DFT results

| Compound | Case | Functional | Remark | Result |
|---|---|---|---|---|
| Cl at the Σ5 (210)/[001] symmetric tilt GB in body-centred cubic Mo | area per solute atom of 0.89 nm² | RPBE | only its sign in r2SCAN was checked against measurements | ΔW_sep per solute atom (Rice-Wang), as-cleaved solute site, negative for embrittlement -3.95 eV |
| RuAl(110)/3C-SiC(111) CSL heterointerface (Si-terminated SiC) with interstitial H | one solute per 1.64 nm² of interface, lattice-matched at 13:20 surface cells with a 16.1° twist, mismatch strain of 0.8% and -1.3% taken up by SiC | DFT-r2SCAN | this method missed its lab check; an idealized interface, with no sites tried inside the SiC; includes a transfer of charge that parted faces wouldn't have | Rice-Wang strengthening energy per solute atom (positive = strengthening, negative = embrittling), solute remaining on the SiC surface -1.16 eV; change in ideal work of separation per unit area on solute segregation, solute remaining on the SiC surface -0.11 J/m² |
| Cl substituting for Ir at the coincidence interface of IrAl(110) with Ta-terminated WC-type TaN(0001) | one solute atom per 1.14 nm², matched at 9:16 surface cells, rotated by 5.9°, TaN strained by -0.4% and -4.2% | DFT-PBEsol | the same calculation in r2SCAN missed its lab check; an idealized interface, with no sites tried inside the TaN; the conductor would break within itself first | Rice-Wang strengthening energy per solute atom (positive = strengthening, negative = embrittling), solute remaining on the TaN surface -3.95 eV |
| hcp Ru Σ7 (0001) twist grain boundary containing Ta | area per solute atom of 1.33 nm² | DFT-r2SCAN | only its sign was checked against measurements | Rice-Wang strengthening energy per solute atom (positive = strengthening, negative = embrittling), solute in its most stable site on either fracture surface -0.12 eV; change in work of separation per area, solute in the most favourable surface site on either side of the fracture -0.01 J/m² |